{"formula": "Sc3Mg3Pd2Pt", "sg": "P-62m", "xc": "r²SCAN", "interband part of Im ε(ω) at a photon energy of 3 eV": 8.0, "interband part of Im ε(ω) at a photon energy of 5 eV": 6.4}
{"formula": "Cu2 Pd3 Pt3", "sg": "Pmmm", "xc": "r²SCAN", "interband part of Im ε(ω) at a photon energy of 3 eV": 9.4, "interband part of Im ε(ω) at a photon energy of 5 eV": 4.2}
{"formula": "Ga4 Ir1 Pt1", "sg": "I4_1/amd", "xc": "r²SCAN", "interband part of Im ε(ω) at a photon energy of 0.5 eV": 86, "interband part of Im ε(ω) at a photon energy of 0.75 eV": 38, "interband part of Im ε(ω) at a photon energy of 1 eV": 36, "interband part of Im ε(ω) at a photon energy of 1.25 eV": 23, "interband part of Im ε(ω) at a photon energy of 1.5 eV": 14, "interband part of Im ε(ω) at a photon energy of 2 eV": 5.6}
{"formula": "Bi1 Fr1 Zn1", "sg": "P-6m2", "xc": "r²SCAN+rVV10", "interband part of Im ε(ω) at a photon energy of 0.5 eV": 9.8, "interband part of Im ε(ω) at a photon energy of 0.75 eV": 6.4, "interband part of Im ε(ω) at a photon energy of 1 eV": 4.8, "interband part of Im ε(ω) at a photon energy of 1.25 eV": 4.1, "interband part of Im ε(ω) at a photon energy of 1.5 eV": 3.9, "interband part of Im ε(ω) at a photon energy of 2 eV": 11}
{"formula": "Ca1 Ge3 Nb1", "sg": "P6_3/mmc", "xc": "r²SCAN", "interband part of Im ε(ω) at a photon energy of 0.5 eV": 24, "interband part of Im ε(ω) at a photon energy of 0.75 eV": 32, "interband part of Im ε(ω) at a photon energy of 1 eV": 25, "interband part of Im ε(ω) at a photon energy of 1.25 eV": 19, "interband part of Im ε(ω) at a photon energy of 1.5 eV": 25, "interband part of Im ε(ω) at a photon energy of 2 eV": 20}
{"formula": "Bi1 Cu1 Pd4", "sg": "C2/m", "xc": "r²SCAN", "interband part of Im ε(ω) at a photon energy of 3 eV": 9.9, "interband part of Im ε(ω) at a photon energy of 5 eV": 6.0}
{"formula": "O6 Ra3 Tl2", "sg": "I4/mmm", "xc": "r²SCAN", "interband part of Im ε(ω) at a photon energy of 0.5 eV": 0.22, "interband part of Im ε(ω) at a photon energy of 0.75 eV": 0.30, "interband part of Im ε(ω) at a photon energy of 1 eV": 1.8, "interband part of Im ε(ω) at a photon energy of 1.25 eV": 2.3, "interband part of Im ε(ω) at a photon energy of 1.5 eV": 2.3, "interband part of Im ε(ω) at a photon energy of 2 eV": 2.4}
{"formula": "Co4 In1 Mg1", "sg": "F-43m", "xc": "r²SCAN", "interband part of Im ε(ω) at a photon energy of 0.5 eV": 63, "interband part of Im ε(ω) at a photon energy of 0.75 eV": 34, "interband part of Im ε(ω) at a photon energy of 1 eV": 28, "interband part of Im ε(ω) at a photon energy of 1.25 eV": 21, "interband part of Im ε(ω) at a photon energy of 1.5 eV": 20, "interband part of Im ε(ω) at a photon energy of 2 eV": 14}
{"formula": "Al1 Ca1", "sg": "Pbcm", "xc": "r²SCAN", "interband part of Im ε(ω) at a photon energy of 0.5 eV": 61, "interband part of Im ε(ω) at a photon energy of 0.75 eV": 48, "interband part of Im ε(ω) at a photon energy of 1 eV": 35, "interband part of Im ε(ω) at a photon energy of 1.25 eV": 27, "interband part of Im ε(ω) at a photon energy of 1.5 eV": 24, "interband part of Im ε(ω) at a photon energy of 2 eV": 16}
{"formula": "Ir2 La1 Zn1 Zr1", "sg": "I-4m2", "xc": "r²SCAN", "interband part of Im ε(ω) at a photon energy of 0.5 eV": 70, "interband part of Im ε(ω) at a photon energy of 0.75 eV": 45, "interband part of Im ε(ω) at a photon energy of 1 eV": 37, "interband part of Im ε(ω) at a photon energy of 1.25 eV": 25, "interband part of Im ε(ω) at a photon energy of 1.5 eV": 17, "interband part of Im ε(ω) at a photon energy of 2 eV": 25}
{"formula": "Ca3Pd3Pt", "sg": "Cmcm", "xc": "r²SCAN", "interband part of Im ε(ω) at a photon energy of 3 eV": 9.2, "interband part of Im ε(ω) at a photon energy of 5 eV": 5.0}
{"formula": "Er", "sg": "P6_3/mmc", "xc": "r²SCAN", "interband part of Im ε(ω) at a photon energy of 3 eV": 13, "interband part of Im ε(ω) at a photon energy of 5 eV": 3.2}